DFT results

formula & space group & case & theory & result \\
\hline
hexagonal Co$_{2}$Cu$_{3}$Ti$_{3}$ & P$\bar{6}$2m & - & MACE-MPA-0 (machine-learned potential) & frequency of the lowest Γ-point optical mode (negative values denote imaginary frequencies) 104.1 cm-1 \\
trigonal CdPb$_{5}$Se$_{3}$Te$_{3}$ & P3m1 & - & GFN1-xTB (tight binding) & frequency of the lowest Γ-point optical mode (negative values denote imaginary frequencies) 34.19 cm-1 \\
tetragonal BaLa$_{2}$O$_{2}$ & I4/mmm & - & PBEsol & frequency of the lowest Γ-point optical mode (negative values denote imaginary frequencies) 22.04 cm-1 \\
CoRuHf3Si4 & Cm & - & PET-OMat-S (machine-learned potential) & frequency of the lowest Γ-point optical mode (negative values denote imaginary frequencies) 89.99 cm-1 \\
NaAlSe2 & P-3m1 & - & SevenNet-0+D3(BJ) (machine-learned potential) & frequency of the lowest Γ-point optical mode (negative values denote imaginary frequencies) 118.7 cm-1 \\
TaW2Ti4Cr2 & C2/m & - & MACE-MPA-0 (machine-learned potential) & frequency of the lowest Γ-point optical mode (negative values denote imaginary frequencies) 101.6 cm-1 \\
monoclinic S$_{3}$SeTe$_{4}$Zn$_{8}$ & C2 & - & PET-OMat-S (machine-learned potential) & frequency of the lowest Γ-point optical mode (negative values denote imaginary frequencies) 46.09 cm-1 \\
monoclinic Ba$_{2}$GeS$_{3}$ & C2/c & - & LDA & frequency of the lowest Γ-point optical mode (negative values denote imaginary frequencies) -90.48 cm-1; average ε$_{∞}$ 6.873; orientationally averaged refractive index in the long-wavelength limit 2.622 \\
rhombohedral AlHfS$_{2}$ & R$\bar{3}$m & - & PBEsol & frequency of the lowest Γ-point optical mode (negative values denote imaginary frequencies) 34.81 cm-1 \\
tetragonal Ge$_{2}$Nb$_{5}$Ru & P$\bar{4}$m2 & - & MACE-MPA-0 (machine-learned potential) & frequency of the lowest Γ-point optical mode (negative values denote imaginary frequencies) 94.54 cm-1 \\
Ag2MgZrSeS3 & Pm & - & PET-MAD-S 1.6 (machine-learned potential) & frequency of the lowest Γ-point optical mode (negative values denote imaginary frequencies) 17.15 cm-1 \\
hexagonal GeZr$_{5}$ & P$\bar{6}$2m & - & PBEsol & frequency of the lowest Γ-point optical mode (negative values denote imaginary frequencies) 80.60 cm-1 \\
cubic Mg$_{6}$O$_{8}$W & Fm$\bar{3}$m & - & PBEsol & frequency of the lowest Γ-point optical mode (negative values denote imaginary frequencies) 174.2 cm-1 \\
FeCoPd5 & R3m & - & EAM (force field) & frequency of the lowest Γ-point optical mode (negative values denote imaginary frequencies) 43.01 cm-1 \\
hexagonal MoP$_{2}$Re & P6$_{3}$/mmc & - & PBEsol & frequency of the lowest Γ-point optical mode (negative values denote imaginary frequencies) 83.60 cm-1 \\
rhombohedral SSbSc$_{2}$ & R$\bar{3}$m & - & PBEsol & frequency of the lowest Γ-point optical mode (negative values denote imaginary frequencies) 165.8 cm-1 \\
hexagonal Co$_{2}$Ga$_{3}$Hf$_{3}$ & P$\bar{6}$2m & - & PET-OMat-S (machine-learned potential) & frequency of the lowest Γ-point optical mode (negative values denote imaginary frequencies) 89.56 cm-1 \\
monoclinic Cd$_{4}$S$_{2}$SeSn$_{4}$Te$_{5}$ & P2/m & - & PET-OMat-S (machine-learned potential) & frequency of the lowest Γ-point optical mode (negative values denote imaginary frequencies) -62.19 cm-1 \\
rhombohedral CdHg$_{3}$Te$_{5}$Zn & R3m & - & MACE-MPA-0+D3(BJ) (machine-learned potential) & frequency of the lowest Γ-point optical mode (negative values denote imaginary frequencies) 17.09 cm-1 \\
C20H8Cl4N2 & P21/c & at 1 GPa & r²SCAN+D3(BJ) & frequency of the lowest Γ-point optical mode (negative values denote imaginary frequencies) 30.83 cm-1 \\
Fe3Zn & Fm-3m & - & PBEsol & frequency of the lowest Γ-point optical mode (negative values denote imaginary frequencies) 186.7 cm-1 \\
Co2IrNi2Al5 & Amm2 & - & PET-OMat-S (machine-learned potential) & frequency of the lowest Γ-point optical mode (negative values denote imaginary frequencies) 53.86 cm-1 \\
trigonal Ga$_{2}$NSb & P3m1 & external pressure of 15 GPa & r2SCAN & frequency of the lowest Γ-point optical mode (negative values denote imaginary frequencies) 39.88 cm-1 \\
rhombohedral ordered Hg$_{0.2}$Mg$_{0.8}$Te & R3m & - & PET-MAD-S 1.6 (machine-learned potential) & frequency of the lowest Γ-point optical mode (negative values denote imaginary frequencies) 18.17 cm-1 \\